Computed values

Calculations on mode I cleavage on (211) in ruthenium aluminide [Pm-3m, no. 221] (cleavage across an interplanar gap of 1.22 Å, exposing Ru and Al atoms on each side) with DFT-r2SCAN (remark: r2SCAN probably overstates the clean faces' magnetism) yield a decohesion energy without relaxation at a separation of 1.4 Å beyond the equilibrium interplanar spacing of 3.865 J m-2, a decohesion energy without relaxation at a separation of 1.9 Å beyond the equilibrium interplanar spacing of 4.701 J m-2, a decohesion energy without relaxation at a separation of 2.6 Å beyond the equilibrium interplanar spacing of 5.306 J m-2, a decohesion energy without relaxation at a separation of 3.6 Å beyond the equilibrium interplanar spacing of 5.600 J m-2 and an ideal work of separation (rigid, fully separated) of 5.694 J m-2.
With rev-vdW-DF2, we obtain for the reaction Si2H6* → SiH3SiH2* + H* on Si-terminated Mo3Si(110) (remark: not checked against measurements; an adsorbate has partly split) a surface reaction energy ΔE, each adsorbate in its own cell of -0.41 eV.
Calculations on the band of the Si-H stretch of SiH bonded to three Si (2 modes per cell) at the reacting site before the step SiH2Cl2(g) → SiHCl2* + H* (at two neighbouring top atoms (bare Si and bare Si)) on Si(111) with adsorbed H covering the rest of the surface (supercell cross-section 1.2 nm²) with rev-vdW-DF2 yield a harmonic freq. (intensity-weighted avg.) of 2072 1/cm.
With PBEsol on r2SCAN geometries, we obtain for dissolved Ta in TiAl3 [I4/mmm] (rich limits set by the pure elements or spontaneous vacancies, ignoring other compounds) (remark: the same calculation in r2SCAN missed its lab check; this route is in doubt) an equilibrium activation energy Q for diffusion via Al vacancies in the Ti-rich limit, measured from its lowest-energy site of 2.98 eV and an equilibrium activation energy for diffusion by the Al vacancy mechanism, relative to its most stable site (Al-rich limit) of 5.61 eV.
With DFT-r2SCAN, we obtain for BaNi12B6 [R-3m, no. 166] (r2SCAN-relaxed structure) an a-axis ρ₀λ figure of merit in the constant-mean-free-path approximation of 14.9 ×10⁻¹⁶ Ω m², a ρλ along the c axis at constant λ of 18.0 ×10⁻¹⁶ Ω m² and a ρλ (constant λ, from direction-averaged σ) of 15.8 ×10⁻¹⁶ Ω m².
With DFT-HSE06, we obtain for an interstitial W atom (W_i) in zinc telluride a nearest-neighbour W–Zn distance, charge state +3 of 2.86 Å, a nearest-neighbour W–Zn distance, charge state +2 of 2.69 Å, a nearest-neighbour W–Zn distance, charge state +1 of 2.66 Å, a nearest-neighbour W–Zn distance, charge state 0 of 2.67 Å and a nearest-neighbour W–Zn distance, charge state -2 of 2.53 Å.
Calculations on H atom loss from gaseous GeH(OH) to form Ge(OH) with B2GP-PLYP-D3(BJ)//ωB97X-D3(BJ) (remark: not checked against measurements) yield a bond strength (BDE, 0 K) of 2.78 eV.
With PBEsol on r2SCAN geometries, we obtain for Co impurity in copper [Fm-3m, no. 225] (remark: the same calculation in r2SCAN missed its lab check on differences between solutes) an equilibrium vacancy-mechanism diffusion activation energy Q, measured from its lowest-energy site of 2.26 eV.
With optB88-vdW//rev-vdW-DF2, we obtain for the reaction SiCl2CH3* → CH3* + SiCl2* on Si-terminated PtSi(011) (axes b < a < c) (remark: the same calculation in rev-vdW-DF2 missed its lab check) an activation barrier relative to the adsorbed reactant of 1.46 eV.
With scalar-relativistic MP2, we obtain for a pair of neutral S and Ni atoms in vacuum (lowest electronic state found, head-on collision, vs. center-of-mass energy) (remark: not checked against measurements) a distance of closest approach at 1 eV of 1.498 Å, a distance of closest approach at 3 eV of 1.428 Å, a distance of closest approach at 10 eV of 1.291 Å, a distance of closest approach at 30 eV of 1.107 Å, a distance of closest approach at 100 eV of 0.875 Å and a distance of closest approach at 1000 eV of 0.4742 Å.
Calculations on Si substituting for C at an extrinsic stacking fault (ESF) on (111) in silicon carbide [F-43m, no. 216] (defect charge of 0) with PBEsol on r2SCAN geometries (remark: not checked against measurements) yield an E_seg at the site nearest the fault plane, negative for binding of -0.037 eV.
With RPBE-D3//r2SCAN+rVV10, we obtain for NO adsorbed on amorphous SiO2 with 4.1 OH per nm² (coverage 0.69 per nm², intact) (remark: the same calculation in r2SCAN+rVV10 missed its lab check; one small patch, and a learned potential made the glass; the surface is metastable, as it has a lower form) an adsorbate binding energy Eb (more negative = stronger binding) of -0.26 eV.
Calculations on the antiphase boundary with (110) as its boundary plane in aluminum antimonide [F-43m, no. 216] (laterally displaced from the ideal structure) with DFT-r2SCAN yield a normal displacement across the fault (positive for expansion) of 0.06 Å.
Calculations on gaseous PdCpF⁺ (cation of: (cyclopentadienyl)fluoropalladium) with ωB97M-V//ωB97X-D3(BJ) yield a 2S+1 (ground state) of 2.
Calculations on a free-standing 0.47 nm thick (110) film of Nb [Im-3m] (2 atomic layers, 300 K, current along [001]) with DFT-r2SCAN (remark: not checked against measurements) yield a ballistic conductance per unit width G/W of 12.7 G₀/nm, a ballistic conductance per unit cross-sectional area of 2.10 ×10¹⁵ S/m², a (G_bal/A)/(G_bal/A)_bulk of 1.10 and a conductivity ratio σ/σ_bulk assuming equal, constant relaxation times of 1.10.
With DFT-PBEsol, we obtain for wurtzite AlN with Sc on 8.33% of the cation sites ((0001) film at 0% biaxial strain, one quasi-random Al44Sc4N48 cell) (remark: not checked against measurements) an a of 3.150 Å and a c lattice parameter of 4.992 Å.
With harmonic transition-state theory on RPBE//rev-vdW-DF2, we obtain for the surface step Si2H6* + F* → SiH3SiH2* + HF* on an Mo(110) slab carrying 7.1 preadsorbed F atoms per nm² (cell cross-section 1.12 nm^2) (remark: the layer rearranges into a higher form than its reference, and a lower one may exist; an adsorbed state may be short-lived; an adsorbate has partly split) a lg(k_rev/s⁻¹) at 300 °C, site-normalised, unit coverages of 0.3.
Calculations on the reaction Ru(chd)(CO)3* + O* → Ru(chd)(CO)2* + CO2* on Ru(0001) (chd: 1,3-cyclohexadiene) with harmonic transition-state theory on r2SCAN+rVV10//rev-vdW-DF2 (remark: the same calculation in rev-vdW-DF2 missed its lab check on barriers; only an estimate, as no saddle converged) yield a 200 °C forward rate constant per site at unit coverages, log10(k/s⁻¹) of -3.7, a 300 °C forward rate constant per site at unit coverages, log10(k/s⁻¹) of -0.5, a 400 °C forward rate constant per site at unit coverages, log10(k/s⁻¹) of 1.8 and a lg(k_rev/s⁻¹) at 300 °C, site-normalised, unit coverages of 7.2.
Calculations on Si-Cl bond breaking in SiCl(OH)2-Cl (etch species: OH⁻, solvent: water) (3 more waters included explicitly, 1 mol dm⁻³ etchant, proceeds directly with no adduct) with LC-ωPBE-D3(BJ)/SMD//B3LYP-D4 (remark: this method missed its lab check) yield a G_rel of the reactant complex (RC) at 25 °C, with the infinitely separated reactants set to zero of -34.9 kJ/mol, a free energy of activation for Si–O bond formation with Si–Cl bond cleavage and 3 hydrogen transfers at 25 °C, measured from the isolated reactants of 16.1 kJ/mol and a G(product complex) − G(separated reactants) at 25 °C of -122.1 kJ/mol.
With DFT-PBEsol, we obtain for wurtzite ZnO doped with 41.7% Ca on the cation sites (stress-free, Zn28Ca20O48 SQS supercell, one configuration) (remark: not checked against measurements) a kt² of 31.5 %.
Calculations on an O atom (bonded to 1 In and 2 Ga at 1.84 to 2.08 Å) in amorphous In-Ga oxide (In:Ga = 1:1) (defect-free, quenched sample 4) with HSE06 on r2SCAN geometries (remark: such values missed their lab check; a learned potential made the glass) yield a ¹⁷O quadrupole coupling C_Q (eQV_zz/h) of 5.79 MHz.
With DFT-r2SCAN, we obtain for a free-standing (100) slab, 0.65 nm thick, of titanium monosilicide [Pnma, no. 62] (8 atomic planes, both surfaces ending in Ti 0.86 Å above the adjacent Si plane as cut, current in the [010] direction at 300 K, from atomic-sphere projections) (remark: very sensitive to the Fermi level) a fraction of the ballistic conductance carried by layer 7 from the top (Si) of 2.8 % and a fraction of the ballistic conductance carried by layer 8 from the top (Ti) of 27.7 %.
With ωB97M(2)//PBE0-D3(BJ), we obtain for the gas-phase reaction Cu(hfac)2 → Cu(hfac)(CF3) + CF3C(O)CHCO (hfac: hexafluoroacetylacetonate) (remark: not checked against measurements) a molar reaction enthalpy at 298 K of 237.7 kJ/mol.
Calculations on a Ga atom (bonded to 5 O; 3.45 Å from the defect) at interstitial H (charge +1; as a hydroxyl; nearest metals In at 2.5 Å, Ga at 2.5 Å, In at 2.6 Å, Ga at 3.0 Å and Ga at 3.0 Å) in amorphous multicomponent oxide with In, Ga and Zn cations in a mole ratio of 1:2:1 with LAK on r2SCAN geometries (remark: such values missed their lab check; a learned potential made the glass; includes a lasting rearrangement of the glass) yield a ⁷¹Ga quadrupole coupling C_Q (eQV_zz/h) of -17.0 MHz.
Calculations on Sn-site Pb in free-standing 1T-SnS2 single layer with r2SCAN+rVV10 (remark: the carrier is lower when delocalised; one charge is never the lowest in HSE06 (negative U); such values missed their lab check) yield a transition level ε(+2/+1) measured from the VBM of 0.03 eV, a transition level ε(+2/+1) measured down from the CBM of 1.92 eV, an ε(+2/+1) vs. vacuum of -7.08 eV, a transition level ε(+1/0) measured from the VBM of -0.68 eV, a transition level ε(+1/0) measured down from the CBM of 2.64 eV and an ε(+1/0) vs. vacuum of -7.80 eV.
Calculations on adsorbed SiH2I on the Ru/Si-terminated (110) surface of CsCl-type RuSi with RPBE//rev-vdW-DF2 (remark: the same calculation in rev-vdW-DF2 missed its lab check) yield a formation energy relative to SiH4(g), HI(g) and H2(g) of -1.42 eV.
Calculations on an O atom (bonded to 1 In and 2 Zn; 2.93 Å from the defect) at interstitial H (charge -1; as H on metal; nearest metals Zn at 1.7 Å, Zn at 1.7 Å, Zn at 2.7 Å, In at 2.9 Å and Zn at 3.0 Å) in amorphous multicomponent oxide with In, Ga and Zn cations in a mole ratio of 1:1:2 with HSE06 on r2SCAN geometries (remark: such values missed their lab check; a learned potential made the glass; usually not the lowest form at this charge) yield a ¹⁷O quadrupole coupling C_Q (eQV_zz/h) of 6.00 MHz.
With r2SCAN+rVV10, we obtain for a 5-layer stack of WS2 in AbA BaB CbC BcB CbC stacking (bottom-up stacking notation, uppercase anions) (remark: not checked against measurements) a VB edge position at Γ relative to E_vac on the upper side of -5.306 eV, a proportion of the valence-band-edge state localised in layer 1 from the bottom of 10 %, a proportion of the valence-band-edge state localised in layer 2 from the bottom of 36 %, a proportion of the valence-band-edge state localised in layer 3 from the bottom of 34 %, a proportion of the valence-band-edge state localised in layer 4 from the bottom of 16 % and a proportion of the valence-band-edge state localised in layer 5 from the bottom of 3 %.
With PBEsol on HSE06 geometries, we obtain for substitutional Cr on the Ga site (Cr_Ga) in gallium nitride (charge 0, spin 3/2, about C1 symmetry, nucleus: Ga with 4 N at 1.95 to 1.96 Å, 3.2 Å from the atom with the most spin, mean of 2 alike) (remark: the isotropic part lacks core polarization) an isotropic hf interaction constant a of ⁶⁹Ga of 31.9 MHz and an axial hyperfine coupling constant b of ⁶⁹Ga (with A∥ = a + 2b) of 1.36 MHz.
With optB88-vdW//rev-vdW-DF2, we obtain for the reaction Ir(EtCp)* + H* → Ir* + EtCpH* on Al/Ir-terminated IrAl(110) (EtCpH: 1-ethylcyclopentadiene) (remark: this method puts whole depositions too far uphill) a surface reaction energy ΔE, each adsorbate in its own cell of 1.09 eV.
Calculations on a 3-layer stack of BN in Ab Ba Ab stacking (bottom-up stacking notation, uppercase anions) with rev-vdW-DF2 (remark: not checked against measurements) yield a perpendicular separation of neighbouring atomic planes across the gap between layers 1 and 2 from the bottom of 3.285 Å and a perpendicular separation of neighbouring atomic planes across the gap between layers 2 and 3 from the bottom of 3.285 Å.
With PBEsol on r2SCAN+rVV10 geometries, we obtain for (0001)-oriented wurtzite Al0.75Sc0.25N between short-circuited silicon-terminated NiSi2(111) electrodes (8 cation planes thick, ordered alloy with zigzag chains of the rarer cation, fluorite-type NiSi2 strained to fit the film, abrupt single-domain model) (remark: the same calculation in r2SCAN+rVV10 missed its lab check; includes any change in the interface's bonding) a change in electron Schottky barrier height on polarization reversal (P away from minus toward the electrode) of 0.10 eV.